Simulation summary

Ge2S8SiSn (C2) by PBEsol => mean electron effective mass 0.43 electron masses